{"formula": "Cs2F5HgRb", "sg": "Pmc2_1", "xc": "r2SCAN", "mean atomic volume [Å³/atom]": 23.1}
{"formula": "Ag2BaC3S2", "sg": "P-3m1", "xc": "r2SCAN+rVV10", "mean atomic volume [Å³/atom]": 18.2}